{"formula": "elementary step Si2H6_ad → 2 SiH3_ad on Mo(321) with a F precoverage of 10.8 × 10¹⁴ atoms/cm²", "case": "periodic surface cell of 1.11 square nanometres", "xc": "RPBE//rev-vdW-DF2", "remark": "not checked against measurements; an adsorbate has partly split; an adsorbed state may be short-lived; it may split as it lands; the layer rearranges into a higher form than its reference, and a lower one may exist", "reaction energy with each species adsorbed separately [eV]": -0.38}
{"formula": "amorphous InGaZnO4", "case": "O atom (bonded to 1 Ga and 3 Zn; 3.96 Å from the defect) at an O vacancy with one H 3.5 Å away (charge -1; as H on metal; the missing O was bonded to 3 In and 1 Ga; the metals nearest to the vacant site are In at 1.6 Å, In at 1.8 Å, In at 2.2 Å, Zn at 3.5 Å and Ga at 3.6 Å)", "xc": "LAK on r²SCAN geometries", "remark": "such values missed their lab check; a learned potential made the glass; metals trap two of the electrons, and in HSE06 such forms are almost never as stable as charge +1", "nuclear quadrupole coupling constant C_Q of ¹⁷O [MHz]": 1.12}
{"formula": "a-MgAl2O4", "case": "reaction Al-O + HF → Al-F + H-O of one molecule with one Al-O bond, minimum over the sampled bonds of this type", "xc": "r²SCAN on r²SCAN+rVV10 geometries", "remark": "barely checked against measurements; a learned potential made the glass; probably about 0.2 eV too low, to judge by coupled cluster on molecules; the search is unsure in glasses with a metal; the molecule may have easier ways to react; the attacked bond doesn't fully break; a higher saddle may lie on the way", "transition state energy E_TS (referenced to the free gas and pristine glass) [eV]": -0.32}
{"formula": "bare AlN(10-10)", "case": "ordered monolayer of the amine C4H11N (R-NH2 → RNH2*, R = butyl), 3.24 molecules per nm², 1 per cell", "xc": "rev-vdW-DF2", "remark": "this kind of calculation missed its lab check; protons moved, so the layer isn't quite the equation's product", "monolayer thickness (top atom of the uncoated surface to top atom of the molecules, excluding H) [Å]": 4.4}
{"formula": "unfunctionalized NiAl(110)", "case": "ordered monolayer of the carboxylic acid C13H26O2 (R-COOH → RCOO* + ½ H2, R = dodecyl), molecules packed at 4.33 per nm², 1 to a cell", "xc": "rev-vdW-DF2", "remark": "this kind of calculation missed its lab check; such tilts were far too large", "θ_tilt of the chains (vs surface normal) [degrees]": 40}
{"formula": "monoclinic zirconia", "sg": "P21/c, No. 14", "case": "fluorine–hafnium complex (F_O–Hf_Zr), defect charge +1, O site with CN = 3, host d(O–Zr) = 2.05–2.16 Å", "xc": "DFT (r2SCAN)", "2-atom average of the O net atomic charge (Bader) at 3.1 Å from the defect center [e]": -1.30, "Zr Bader charge (one atom, 3.2 Å from the defect center) [e]": 2.68, "net Bader charge of one oxygen atom located 3.3 Å from the center of the defect, for the lower-valued of 2 kinds of site there [e]": -1.36, "Bader charge on a single O atom at 3.3 Å from the defect centre, the higher of 2 distinct values there [e]": -1.30, "O Bader charge (one atom, 3.5 Å from the defect center) [e]": -1.36, "O Bader charge (one atom, 4.2 Å from the defect center) [e]": -1.36}
{"formula": "solid Os(C5Me5)H5", "case": "crystallizing as discrete molecules in P21212, with Z = 4 for the primitive cell", "xc": "r²SCAN-D4//rev-vdW-DF2", "remark": "the same calculation in rev-vdW-DF2 missed its lab check on differences between like compounds", "energy of sublimation in the static-lattice approximation [kJ/mol]": 84.2, "sublimation enthalpy ΔH_sub at 298 K [kJ/mol]": 78.5, "D4 London dispersion contribution to the sublimation energy (no vibrations) [kJ/mol]": 51.3}
{"formula": "freestanding (111)-oriented nonpolar Pbcn Hf0.5Zr0.5O2 thin film with a thickness of 5 cation layers", "case": "Miller indices referred to a 4.9 × 5.7 × 5.2 Å cell, alternating Hf and Zr planes, under -1.5% biaxial strain, clean surfaces", "xc": "PBEsol on r²SCAN+rVV10 geometries", "remark": "not checked against measurements", "energy of the equally strained parent crystal relative to the unstrained bulk monoclinic (P21/c) phase [meV per cation]": 158.9}
{"formula": "beta-Ga2O3", "sg": "C2/m", "case": "Li on Ga's site next to interstitial Li, charge 0, spin 1/2, on the Ga site with 4 O at a mean 1.84 Å, about C1 symmetry, nucleus: Ga with 4 O at 1.81 to 1.88 Å, 1.88 Å from the atom with the most spin", "xc": "hybrid DFT (HSE06)", "remark": "a lower, rearranged state exists; the isotropic part lacks core polarization", "⁶⁹Ga isotropic hyperfine coupling [MHz]": -79.4, "Ga-69 dipolar hyperfine constant A_dip (A∥ = A_iso + 2A_dip) [MHz]": 1.37}
{"formula": "amorphous Ga-Zn mixed oxide with a molar Ga-to-Zn ratio of 1:5", "case": "defect-free", "xc": "LAK ΔSCF on r²SCAN geometries", "remark": "such values missed their lab check; a learned potential made the glass", "change in the mean O 1s − Zn 2p binding-energy difference relative to crystalline ZnO, highest of 7 quenched samples [eV]": -0.11, "spread (1 SD) of the change in the mean O 1s − Zn 2p core-level binding energy separation among 7 quenched structures [eV]": 0.1}
{"formula": "amorphous In-Ga mixed oxide with a molar In-to-Ga ratio of 1:5", "case": "Ga atom (bonded to 4 O; 2.66 Å from the defect) at interstitial H (charge +1; as a hydroxyl; nearest metals Ga at 2.4 Å, Ga at 2.5 Å, In at 2.5 Å, Ga at 2.7 Å and Ga at 3.3 Å)", "xc": "LAK on r²SCAN geometries", "remark": "such values missed their lab check; a learned potential made the glass", "⁷¹Ga quadrupolar coupling constant C_Q [MHz]": -19.0}
{"formula": "F at the Σ9 symmetric tilt GB in fcc Ir with boundary plane (114) and tilt axis [1-10]", "case": "Ir-site substitution, solute areal density 0.8 nm⁻²", "xc": "r²SCAN + Landauer transport", "remark": "this method missed its lab check on pure metals' clean boundaries; a lower structure may exist; may not be converged", "additional specific resistance due to the solute [fΩ m²]": 0.003, "area-specific resistance [fΩ m²]": 0.553, "average electron reflection coefficient [%]": 53.0, "Landauer conductance per unit cross-sectional area [×10¹⁵ S/m²]": 0.9596}
{"formula": "initially bare surface of amorphous Al2O3 with sulfur replacing 0.9 oxygen atoms per square nanometer", "case": "in-plane supercell area: 1.11 nm2", "xc": "r²SCAN+rVV10", "remark": "one patch of a glass that a learned potential made", "broken backbonds per supercell": 0}
{"formula": "S in-diffusion at Si-terminated CoSi2(111)", "case": "sulfur at 2.0 atoms per nm², moving from its lowest energy minimum at depths up to 2.58 Å to its lowest at depths of 2.58 to 5.16 Å", "xc": "BEEF-vdW on rescaled rev-vdW-DF2 geometries", "remark": "not checked against measurements; the thin clean slab is slightly more stable with its upper planes slid; metastable, as a structure with a displaced host atom lies over 1 eV lower; the saddle leads to a state with a displaced host atom; not the effective barrier, as the route passes a lower minimum that would trap the atom", "energy of the saddle point relative to the starting site, without zero-point energy [eV]": 0.11}
{"formula": "vapor-phase GeH2 insertion into a bond of AlF3 producing Al(GeH2F)F2", "xc": "transition-state theory with Eckart tunneling on ωB97M-V//ωB97X-D3(BJ)", "remark": "this method missed its lab check on rates; overstated, as the saddle lies below the reactants; may be far slower at low pressure", "log₁₀ reaction probability per collision (100 °C, high-pressure limit)": 0.0, "log₁₀ reaction probability per collision (200 °C, high-pressure limit)": -0.1, "log₁₀ reaction probability per collision (300 °C, high-pressure limit)": -0.5, "log₁₀ reaction probability per collision (400 °C, high-pressure limit)": -0.9}
{"formula": "amorphous In2O3", "case": "In atom (bonded to 5 O at 2.08 to 2.14 Å), no defects, quench #7", "xc": "HSE06 on r²SCAN geometries", "remark": "such values missed their lab check, which had only other elements; a learned potential made the glass", "indium-115 quadrupolar coupling C_Q [MHz]": 227}
{"formula": "clean (10-10)-oriented GaN surface", "case": "Si atom (bonded to 4 F, and to N of the surface) of intact adsorbed SiF4, 1.01 nm⁻² coverage", "xc": "r²SCAN on r²SCAN+rVV10 geometries", "remark": "partly dissociated, with a bond stretched by over 18%", "ground-state QTAIM charge of Si [e]": 3.22, "Bader charge on Si in the core-hole state, including the charge of the hole [e]": 3.37, "Bader electrons gained by the adsorbate upon core-hole creation (overestimates the charge transfer)": 0.43}
{"formula": "cubic scandium oxide", "sg": "Ia-3, No. 206", "case": "rhodium-for-scandium substitution, 8a site, CN = 6 (O), d_avg = 2.12 Å", "xc": "r²SCAN with HSE06 band edges", "remark": "a further charge may be stable", "lowest stable defect charge state [e]": -4}
{"formula": "monoclinic ZrO2, space group P21/c, with Sc on 6.25% and W on 3.12% of cation sites", "case": "zero stress, one Zr29Sc2WO64 special quasirandom structure (SQS)", "xc": "DFT (r2SCAN)", "remark": "not checked against measurements", "shortest lattice parameter of the pseudocubic cell [Å]": 5.143, "intermediate edge length of the pseudocubic cell [Å]": 5.212, "largest of the three pseudocubic cell lengths [Å]": 5.324}
{"formula": "Pb2ZrTiO6", "sg": "R3m", "case": "Fe on Pb's site, on the 3a site with 9 O neighbours at a mean 2.77 Å", "xc": "DD-RSH-CAM", "remark": "a lower state may be missing; a further charge may be stable; this method missed its lab check", "highest stable charge state [e]": 3}
{"formula": "interstitial O in amorphous In-Ga-Zn oxide (In:Ga:Zn = 3:1:2)", "case": "at a site where it rests at charge 0 as a peroxide ion, with O bonded to Zn at 1.93 Å, In at 2.44 Å, and O bonded to In at 2.27 Å, In at 2.31 Å, In at 2.32 Å", "xc": "DFT (r2SCAN)", "remark": "a learned potential made the glass; not checked against measurements, and a related check on crystals missed; one site in one model; includes a lasting rearrangement of the glass", "(0/2−) charge transition level above the VBM [eV]": 0.31}
{"formula": "hydroxylated rutile SnO2(110), with 4.7 terminal OH and 4.7 bridging OH per nm²", "case": "O atom (in C2H5O; bonded to C, and to Sn of the surface; accepting 2 H bonds from O) of the adsorbed product of the step OH* + EtOH → OEt* + H2O, coverage 0.78 per nm²", "xc": "r²SCAN ΔSCF on r²SCAN+rVV10 geometries", "remark": "not checked against measurements; the product may have lower forms", "core-level O 1s binding-energy shift relative to O bonded to H and C in gaseous EtOH [eV]": -2.56, "initial-state part of the O 1s shift (relative to O bonded to H and C in gaseous EtOH) [eV]": 0.16, "final-state (screening) part of the O 1s shift (relative to O bonded to H and C in gaseous EtOH) [eV]": -2.72}
{"formula": "am-SiO2 with 4.1 F per nm² of surface", "case": "etch step (*O)2SiF2 + Cl(g) → (*O)SiClF2 + *O• (Cl• breaking the Si-O back bond, from the Si side), Si site with initial d(Si–F) = 1.56, 1.58 Å and d(Si–O) = 1.60, 1.61 Å, 1.45 nm² supercell", "xc": "RPBE//r²SCAN+rVV10", "remark": "r2SCAN+rVV10 missed its lab check on barriers; a lower path may exist; one patch of a glass that a learned potential made; one site of one small amorphous model; semilocal DFT tends to lower or remove radicals' barriers; the surface is metastable, as it has a lower form", "E_a from the adsorbed state [eV]": 1.41, "backward reaction barrier [eV]": 0.43, "effective barrier, defined as the largest rise from any state to a later state [eV]": 1.50}
{"formula": "4H-silicon carbide", "case": "nickel in an interstitial position, 4H phase, in the 0 charge state", "xc": "DFT (r2SCAN)", "remark": "such values missed their lab check", "ΔE_B(C 1s) relative to the perfect crystal (initial state, mean of 4 atoms 2.0 Å from the defect centre) [eV]": 0.43, "ΔE_B(C 1s) relative to the perfect crystal (initial state, mean of 5 atoms 3.6 Å from the defect centre) [eV]": 0.03}